Relaxed structures from a DFT study of As on In's site at the P core of the 90° Shockley partial in InP (F-43m)

They can include metastable forms and reference structures, such as a clean host or a free molecule. Learned potentials proposed many of the starting structures, and made any amorphous part.

The defect in the dipole's cell (AsIn287P288), relaxed in r2SCAN:
576
Lattice="20.4103 -20.5032 0.021 22.9027 20.5032 -0.0398 0 0 16.707" pbc="T T T"
P 11.417 -10.669 0.021
P 28.313 -7.262 -0.003
In 8.952 -6.364 0.015
P 30.784 -3.876 0.016
P 37.693 -3.932 0
P 8.851 -3.809 0.014
In 3.964 -2.976 0.005
In 1.107 0.428 0.001
In 8.184 0.41 0.033
P 36.876 2.935 -0.008
P 22.072 2.991 -0.011
In 17.376 3.902 -0.005
In 24.488 3.867 -0.014
P 17.441 6.445 0.007
P 24.6 6.422 -0.005
P 31.884 6.354 0.037
In 19.832 7.283 -0.002
In 27.021 7.266 -0.001
In 34.307 7.251 -0.008
P 12.655 9.782 -0.001
P 19.842 9.834 0.007
P 27.055 9.827 -0.005
In 15.047 10.62 0.045
In 22.237 10.695 -0.007
In 29.474 10.686 0.007
P 29.441 13.248 -0.015
P 22.185 13.253 -0.014
In 17.415 14.023 0.013
In 24.589 14.106 -0.021
In 19.638 17.495 -0.031
In 30.721 -6.442 0.073
P 3.532 -0.438 0.064
In 31.867 3.773 0.107
P 15.04 13.166 0.123
In 14.544 0.597 0.194
In 33.185 -3.092 0.291
P 33.931 -0.621 0.901
In 12.054 0.598 1.461
P 36.004 -0.632 1.741
P 12.753 -3.716 1.927
In 12.672 -6.294 2.028
P 30.051 -0.497 2.002
In 25.388 0.448 1.987
In 40.846 0.449 2.038
P 11.423 3.042 2.01
In 6.754 3.897 2.03
In 13.788 3.938 2.049
In 9.065 7.282 2.028
In 23.225 17.512 2.049
P 22.839 20.058 2.045
P 17.622 -17.506 2.088
In 20.034 -16.647 2.093
P 19.912 -14.093 2.091
P 27.082 -14.059 2.065
In 15.031 -13.265 2.097
In 22.319 -13.24 2.089
P 15.036 -10.686 2.092
P 22.285 -10.683 2.085
P 29.45 -10.679 2.075
In 31.864 -9.907 2.098
In 10.216 -9.761 2.115
In 17.464 -9.822 2.092
In 24.684 -9.821 2.085
P 31.855 -7.372 2.133
P 17.517 -7.256 2.096
P 24.718 -7.265 2.08
P 10.232 -7.175 2.102
In 19.944 -6.403 2.085
In 27.117 -6.423 2.074
P 27.225 -3.863 2.071
P 5.222 -3.814 2.106
P 20.098 -3.843 2.093
In 36.515 -3.145 2.104
In 22.521 -2.966 2.074
In 29.619 -3.036 2.091
In 7.646 -2.912 2.14
In 15.279 -2.924 2.057
P 15.905 -0.438 2.116
P 22.948 -0.426 2.055
In 4.782 0.432 2.13
In 18.279 0.427 2.106
P 4.39 2.978 2.069
P 18.507 2.984 2.083
P 25.71 2.994 2.06
In 35.544 3.721 2.079
In 28.165 3.821 2.066
In 20.898 3.856 2.083
P 35.508 6.318 2.068
P 21.006 6.412 2.088
P 28.246 6.389 2.079
P 13.843 6.471 2.088
In 30.679 7.238 2.129
In 16.248 7.258 2.099
In 23.405 7.282 2.085
P 16.251 9.803 2.127
P 23.438 9.841 2.085
P 30.708 9.82 2.095
In 18.64 10.66 2.101
In 25.849 10.699 2.083
P 18.602 13.212 2.11
P 25.813 13.26 2.073
In 20.983 14.086 2.084
In 28.229 14.129 2.077
P 20.838 16.642 2.058
In 34.234 -6.547 2.24
P 33.034 2.883 2.248
P 7.236 -0.374 2.251
P 34.167 -4.006 2.411
In 32.354 0.415 2.649
P 12.319 -0.416 3.853
In 28.83 0.434 4.031
In 37.084 0.426 3.99
P 13.86 -7.181 4.149
In 11.644 -2.881 4.087
P 26.446 -0.436 4.125
P 39.563 -0.438 4.055
P 14.923 2.974 4.124
P 36.848 2.97 4.148
P 7.874 3.106 4.14
In 39.288 3.839 4.129
In 10.265 3.94 4.11
P 10.256 6.482 4.118
P 24.437 16.649 4.143
In 19.638 17.525 4.134
P 21.226 -17.518 4.18
In 23.627 -16.66 4.182
P 16.275 -14.104 4.179
P 23.505 -14.106 4.177
In 25.9 -13.251 4.17
In 18.697 -13.247 4.177
P 11.422 -10.678 4.194
P 18.675 -10.687 4.175
P 25.852 -10.698 4.171
In 28.249 -9.872 4.165
In 13.835 -9.765 4.171
In 21.089 -9.831 4.173
P 21.135 -7.272 4.169
P 28.243 -7.329 4.165
In 30.656 -6.596 4.201
In 16.31 -6.362 4.179
In 23.538 -6.401 4.162
In 9.031 -6.234 4.193
P 30.638 -4.07 4.161
P 37.704 -3.906 4.206
P 16.431 -3.799 4.188
P 23.682 -3.845 4.161
P 9.066 -3.628 4.198
In 3.939 -2.988 4.184
In 18.897 -2.963 4.175
In 26.085 -2.982 4.154
P 3.537 -0.446 4.173
P 19.363 -0.432 4.233
In 1.133 0.434 4.15
In 14.716 0.402 4.194
In 21.792 0.438 4.174
P 22.089 2.989 4.164
P 29.358 2.951 4.18
In 17.311 3.829 4.165
In 24.505 3.859 4.152
P 17.41 6.388 4.187
P 24.618 6.421 4.165
P 31.881 6.352 4.242
In 19.804 7.249 4.177
In 34.311 7.239 4.163
In 12.655 7.284 4.174
In 27.038 7.28 4.165
P 12.644 9.822 4.185
P 19.831 9.805 4.185
P 27.082 9.849 4.165
In 15.052 10.61 4.22
In 22.225 10.677 4.175
In 29.504 10.733 4.175
P 22.181 13.235 4.173
P 29.51 13.315 4.159
In 17.4 14.041 4.198
In 24.582 14.094 4.162
In 31.851 3.774 4.33
P 15.034 13.15 4.282
In 8.359 0.589 4.38
In 32.925 -3.129 4.487
P 32.254 -0.637 5.124
In 10.844 0.591 5.652
P 30.174 -0.625 5.942
P 36.121 -0.504 6.135
In 40.817 0.432 6.146
In 27.094 -6.448 6.247
In 29.573 -3.115 6.223
In 25.359 0.465 6.241
P 11.43 3.041 6.175
In 20.891 3.84 6.25
In 13.82 3.86 6.227
In 28.131 3.855 6.244
P 13.833 6.418 6.249
In 9.065 7.276 6.219
P 25.807 13.242 6.247
In 28.22 14.106 6.242
P 20.832 16.653 6.228
In 23.221 17.523 6.228
P 22.848 20.073 6.193
P 17.598 -17.518 6.261
In 20.018 -16.661 6.266
P 19.9 -14.104 6.269
P 27.081 -14.065 6.272
In 22.31 -13.251 6.267
In 15.072 -13.221 6.268
P 15.052 -10.655 6.255
P 22.274 -10.692 6.265
P 29.448 -10.679 6.257
In 31.853 -9.881 6.295
In 10.219 -9.764 6.281
In 17.479 -9.813 6.262
In 24.672 -9.83 6.255
P 17.526 -7.254 6.253
P 24.695 -7.275 6.255
P 31.848 -7.342 6.297
P 10.232 -7.178 6.278
In 19.948 -6.403 6.256
In 12.672 -6.297 6.262
P 27.183 -3.893 6.254
P 5.202 -3.844 6.263
P 20.103 -3.847 6.252
P 12.741 -3.713 6.268
In 36.506 -3.052 6.277
In 22.524 -2.974 6.252
In 7.613 -2.919 6.264
In 15.248 -2.91 6.299
P 6.991 -0.431 6.315
P 22.955 -0.436 6.259
In 4.622 0.425 6.297
In 18.121 0.432 6.308
P 4.38 2.983 6.257
P 18.485 2.977 6.257
P 25.691 3.008 6.252
In 35.638 3.845 6.278
In 6.755 3.888 6.256
P 21.002 6.401 6.262
P 28.235 6.415 6.263
P 35.557 6.405 6.254
In 16.229 7.244 6.276
In 23.405 7.267 6.253
In 30.666 7.267 6.307
P 16.242 9.793 6.307
P 23.437 9.827 6.26
P 30.703 9.84 6.271
In 18.634 10.647 6.272
In 25.848 10.682 6.254
P 18.593 13.199 6.278
In 20.972 14.093 6.255
In 34.238 -6.535 6.381
P 15.66 -0.374 6.418
P 33.218 2.94 6.43
P 34.189 -3.99 6.483
In 33.844 0.465 6.818
P 10.574 -0.433 8.029
In 29.133 0.431 8.192
In 37.359 0.403 8.168
In 25.893 -13.201 8.344
P 25.869 -10.651 8.345
In 28.271 -9.818 8.337
P 28.291 -7.262 8.332
P 13.894 -7.229 8.327
In 16.334 -6.394 8.349
In 23.534 -6.398 8.344
In 30.683 -6.414 8.338
P 30.777 -3.854 8.343
P 16.484 -3.841 8.344
P 23.689 -3.836 8.344
In 18.928 -2.985 8.348
In 11.27 -2.9 8.259
In 26.091 -2.95 8.33
P 19.365 -0.452 8.344
P 39.744 -0.455 8.279
P 26.643 -0.427 8.256
In 21.768 0.442 8.327
P 36.876 2.935 8.346
P 7.932 2.986 8.322
P 22.074 2.99 8.343
P 29.393 2.973 8.312
P 15.001 3.11 8.338
In 10.292 3.899 8.275
In 24.489 3.867 8.34
In 39.291 3.853 8.324
P 10.253 6.447 8.302
P 24.602 6.421 8.349
In 12.652 7.26 8.335
In 34.307 7.253 8.347
P 27.056 9.826 8.35
In 22.238 10.694 8.348
P 29.443 13.248 8.34
P 22.185 13.251 8.344
In 24.589 14.106 8.335
P 24.455 16.662 8.316
In 19.635 17.491 8.323
P 21.216 -17.521 8.356
In 23.614 -16.657 8.36
P 16.279 -14.091 8.361
P 23.509 -14.098 8.355
In 18.701 -13.237 8.36
P 11.417 -10.667 8.376
P 18.674 -10.676 8.357
In 13.843 -9.798 8.352
In 21.089 -9.823 8.354
P 21.128 -7.262 8.35
In 8.953 -6.364 8.37
P 37.688 -3.933 8.355
P 8.852 -3.809 8.368
In 3.964 -2.977 8.36
P 3.531 -0.439 8.419
In 1.106 0.428 8.355
In 8.184 0.41 8.387
In 17.377 3.901 8.35
P 17.443 6.444 8.363
P 31.885 6.357 8.393
In 19.833 7.282 8.352
In 27.022 7.265 8.355
P 12.64 9.806 8.358
P 19.843 9.833 8.363
In 15.04 10.625 8.394
In 29.475 10.686 8.362
In 17.384 14.021 8.36
In 14.545 0.597 8.55
In 31.868 3.777 8.467
P 14.995 13.172 8.462
In 33.181 -3.084 8.631
P 33.933 -0.617 9.25
In 12.054 0.6 9.816
P 36.004 -0.63 10.094
P 12.753 -3.716 10.281
In 25.386 0.448 10.341
P 17.623 -17.507 10.442
In 20.035 -16.647 10.447
P 19.913 -14.093 10.445
P 27.082 -14.053 10.418
In 22.32 -13.24 10.443
P 15.036 -10.686 10.446
P 22.286 -10.683 10.44
P 29.444 -10.669 10.424
In 17.463 -9.823 10.447
In 24.686 -9.82 10.439
P 24.709 -7.266 10.428
P 31.792 -7.31 10.427
In 19.943 -6.404 10.444
In 27.1 -6.405 10.401
In 12.673 -6.295 10.383
P 27.21 -3.854 10.42
P 20.097 -3.843 10.448
In 29.61 -3.061 10.431
In 22.519 -2.966 10.429
In 15.28 -2.925 10.411
P 30.056 -0.516 10.358
P 22.947 -0.427 10.409
In 40.846 0.448 10.392
P 4.392 2.981 10.423
P 11.424 3.044 10.366
P 18.508 2.983 10.437
P 25.709 2.994 10.415
In 35.543 3.719 10.433
In 28.165 3.82 10.427
In 6.755 3.902 10.384
In 13.785 3.948 10.402
In 20.899 3.855 10.437
P 35.507 6.316 10.422
P 21.007 6.411 10.442
P 28.246 6.388 10.437
P 13.838 6.483 10.442
In 9.064 7.289 10.382
In 23.406 7.281 10.439
P 23.439 9.84 10.439
In 25.849 10.699 10.437
P 25.814 13.26 10.427
In 20.969 14.085 10.434
In 28.23 14.129 10.431
P 20.836 16.642 10.412
In 23.224 17.512 10.403
P 22.839 20.058 10.4
In 15.03 -13.266 10.451
In 31.844 -9.864 10.454
In 10.216 -9.761 10.469
P 17.516 -7.257 10.452
P 10.232 -7.175 10.456
P 5.223 -3.814 10.46
In 36.511 -3.142 10.458
In 7.646 -2.911 10.494
P 15.906 -0.439 10.47
In 4.783 0.434 10.484
In 18.279 0.426 10.459
In 30.678 7.239 10.485
In 16.245 7.264 10.451
P 16.245 9.809 10.477
P 30.708 9.82 10.45
In 18.635 10.661 10.452
P 18.583 13.214 10.456
In 34.198 -6.539 10.593
P 7.236 -0.372 10.605
P 33.033 2.873 10.605
P 34.158 -4.004 10.752
In 32.355 0.401 11.008
P 12.319 -0.415 12.207
In 37.084 0.426 12.344
In 11.645 -2.88 12.44
P 39.562 -0.439 12.409
In 28.833 0.414 12.387
P 21.231 -17.514 12.533
In 23.632 -16.652 12.535
P 16.276 -14.104 12.532
P 23.515 -14.096 12.531
In 18.697 -13.246 12.531
In 25.911 -13.233 12.524
P 11.421 -10.681 12.548
P 18.677 -10.686 12.53
P 25.874 -10.675 12.525
In 13.834 -9.766 12.525
In 21.091 -9.83 12.528
In 28.274 -9.835 12.518
P 21.142 -7.271 12.526
P 28.273 -7.272 12.484
P 13.86 -7.182 12.504
As 30.66 -6.599 12.54
In 16.31 -6.363 12.535
In 23.548 -6.404 12.522
In 9.031 -6.234 12.547
P 30.619 -4.172 12.492
P 16.431 -3.8 12.542
P 23.681 -3.847 12.517
In 3.938 -2.987 12.538
In 18.897 -2.964 12.53
In 26.08 -2.98 12.511
P 3.537 -0.444 12.527
P 26.444 -0.437 12.48
In 1.134 0.437 12.504
In 14.715 0.403 12.546
In 21.792 0.438 12.528
P 29.358 2.935 12.537
P 14.922 2.976 12.473
P 22.088 2.989 12.519
P 36.849 2.968 12.502
P 7.875 3.111 12.494
In 17.311 3.832 12.517
In 39.288 3.839 12.483
In 10.266 3.947 12.464
In 24.504 3.859 12.508
P 17.409 6.39 12.537
P 24.618 6.421 12.52
P 10.256 6.49 12.472
In 19.803 7.25 12.529
In 34.31 7.235 12.517
In 12.649 7.308 12.524
In 27.037 7.28 12.52
P 19.829 9.806 12.535
P 27.082 9.85 12.52
P 12.63 9.851 12.537
In 22.223 10.678 12.527
In 29.504 10.734 12.529
P 22.176 13.235 12.52
P 29.511 13.315 12.513
In 17.383 14.039 12.546
In 24.578 14.094 12.512
P 24.437 16.65 12.496
In 19.635 17.525 12.488
P 37.7 -3.906 12.558
P 9.066 -3.628 12.552
P 19.363 -0.433 12.587
P 31.88 6.347 12.596
In 15.046 10.618 12.57
P 15.011 13.157 12.632
In 8.359 0.592 12.734
In 31.848 3.768 12.683
In 32.915 -3.189 12.84
P 32.25 -0.687 13.471
In 10.845 0.593 14.004
P 30.169 -0.683 14.287
P 36.121 -0.506 14.488
In 40.818 0.433 14.5
P 11.43 3.043 14.527
P 22.848 20.075 14.546
P 17.6 -17.517 14.614
In 20.019 -16.66 14.619
P 19.903 -14.102 14.622
P 27.085 -14.057 14.626
In 15.07 -13.224 14.621
In 22.313 -13.249 14.62
P 15.052 -10.657 14.609
P 22.281 -10.69 14.618
P 29.458 -10.66 14.612
In 10.218 -9.765 14.635
In 17.479 -9.814 14.616
In 24.68 -9.829 14.61
P 17.529 -7.254 14.608
P 24.724 -7.276 14.607
P 10.232 -7.179 14.632
In 19.953 -6.403 14.612
In 27.129 -6.445 14.609
In 12.671 -6.297 14.616
P 27.18 -3.896 14.608
P 5.202 -3.843 14.616
P 20.104 -3.848 14.606
P 12.741 -3.714 14.622
In 29.584 -3.184 14.588
In 36.504 -3.052 14.63
In 22.525 -2.975 14.608
In 7.613 -2.918 14.617
P 22.954 -0.437 14.614
In 4.623 0.429 14.649
In 25.358 0.462 14.598
P 4.383 2.987 14.61
P 18.484 2.978 14.609
P 25.69 3.005 14.607
In 20.889 3.841 14.603
In 35.632 3.836 14.631
In 6.757 3.895 14.609
In 13.82 3.864 14.574
In 28.13 3.851 14.596
P 13.832 6.421 14.591
P 21.001 6.402 14.614
P 28.235 6.411 14.616
P 35.554 6.398 14.607
In 16.228 7.247 14.626
In 9.068 7.293 14.572
In 23.403 7.268 14.606
P 23.435 9.828 14.612
P 30.702 9.838 14.624
In 18.633 10.648 14.623
In 25.846 10.683 14.607
P 18.592 13.2 14.622
P 25.804 13.243 14.598
In 20.971 14.094 14.603
In 28.219 14.107 14.594
P 20.832 16.654 14.58
In 23.221 17.524 14.58
In 31.864 -9.85 14.668
P 31.876 -7.323 14.734
In 15.247 -2.91 14.652
P 6.991 -0.43 14.667
In 18.12 0.433 14.66
In 30.665 7.265 14.66
P 16.24 9.797 14.655
In 34.256 -6.546 14.77
P 34.192 -3.999 14.847
P 15.659 -0.374 14.769
P 33.214 2.922 14.778
In 33.833 0.441 15.166
P 10.573 -0.433 16.38
In 29.133 0.418 16.531
In 37.357 0.403 16.522
In 11.27 -2.9 16.612
P 39.743 -0.453 16.633
P 26.642 -0.433 16.61
In 10.291 3.899 16.627
P 21.217 -17.52 16.709
In 23.615 -16.656 16.714
P 16.28 -14.091 16.714
P 23.511 -14.097 16.709
In 18.701 -13.237 16.712
In 25.895 -13.2 16.699
P 18.676 -10.675 16.709
P 25.874 -10.65 16.702
In 13.843 -9.799 16.704
In 21.092 -9.822 16.706
In 28.278 -9.816 16.699
P 21.141 -7.261 16.703
P 13.893 -7.229 16.68
In 16.334 -6.394 16.701
In 23.553 -6.4 16.696
P 16.483 -3.84 16.697
P 23.694 -3.838 16.697
In 18.928 -2.984 16.701
In 26.098 -2.958 16.695
P 19.364 -0.451 16.697
In 21.767 0.443 16.681
P 7.932 2.985 16.674
P 29.393 2.963 16.658
P 15 3.11 16.687
In 39.291 3.853 16.676
P 10.254 6.447 16.652
In 12.659 7.243 16.686
P 24.455 16.663 16.668
